Simulation summary

According to HSE06 hybrid DFT, the (100) surface of MoIr4Cu3Al4 (C2) (12.2 Å film) (remark: doubtful: it includes the strain energy of another functional's geometry) has a specific surface energy of 2.22 J m⁻².
According to DFT (PBEsol), the P_{Ge} defect (site 4 of 8) in rhombohedral Sn₃Si₅Ge₈ (R3m) (12.5% P substitution) has an average DOS within approximately ±0.4 eV of the Fermi level of 0.138 states/eV per atom.